Simulation summary

Formula & Space group & System & Theory & Remark & Result \\
\hline
surface reaction Mo(cyclo[CCHCHCHCHCH])(C$_{6}$H$_{6}$)_ads → Mo(C$_{6}$H$_{6}$)_ads + cyclo[CCHCHCHCHCH]_ads on Mo(111) & - & - & optB88-vdW//rev-vdW-DF2 & this method puts whole depositions too far uphill & ΔE$_{r}$ (each adsorbed species calculated separately) -0.17 eV \\
amorphous InGaO_x (In/Ga = 3/1) & - & O atom (neighbours In at 2.04 Å (which has 5 O), In at 2.13 Å (6 O), In at 2.14 Å (6 O), Ga at 2.34 Å (4 O); 2.54 Å from the defect) at an O vacancy holding two H (charge 0; as two H on metals; the missing O was bonded to 1 In and 2 Ga; nearest metals Ga at 1.9 Å, Ga at 2.0 Å, In at 2.3 Å, In at 3.2 Å and Ga at 3.2 Å) & HSE06 on r2SCAN geometries & such values missed their lab check; a learned potential made the glass & ¹⁷O NMR quadrupolar coupling parameter C_Q 2.40 MHz; electric-field-gradient (EFG) asymmetry η 0.31 \\
Cl elimination from adsorbed cyclo[CH(SiCl)CHCHCHCH] to adsorbed cyclo[CH(Si)CHCHCHCH] plus adsorbed Cl on the Si-terminated NbSi$_{2}$(10$\bar{1}$2) surface & - & - & harmonic transition-state theory on r2SCAN+rVV10//rev-vdW-DF2 & the same calculation in rev-vdW-DF2 missed its lab check on barriers; the barrier may be too low, as DFT didn't follow the whole path & log10 k$_{fwd}$ (s⁻¹) at 200 °C 8.9; log10 k$_{fwd}$ (s⁻¹) at 300 °C 9.5; log10 k$_{fwd}$ (s⁻¹) at 400 °C 9.9; log10 of the backward rate constant in site⁻¹ s⁻¹ at 300 °C and unit coverages 3.5 \\
Sn$_{2}$AgLi$_{2}$ & I4$_{1}$/amd & structure optimized with r2SCAN & DFT (PBEsol) & - & a-axis ρ₀λ figure of merit in the constant-mean-free-path approximation 19.4 ×10⁻¹⁶ Ω m²; ρ₀λ product along c (constant mean free path approximation) 28.6 ×10⁻¹⁶ Ω m²; ρ×λ figure of merit (constant mean free path, from the isotropic average of the conductivity tensor) 21.7 ×10⁻¹⁶ Ω m² \\